At the HSE06 level, the Si-site vacancy in the interface region of SiO2 on a 4H-SiC(11-20) substrate (0.7 Å deep in the 4H-SiC at interface 2, bonded to 3 C atoms and 1 O atoms) (remark: one site in one model; the defect moves or rebonds away from this site; its rebonding leaves an atom further out short of a bond; a broken-symmetry spin state) shows a shortest distance across the vacancy, C-C (charge state 0) of 1.63 Å and a largest Hirshfeld spin of one atom, on C (charge state 0) of 0.62 μB.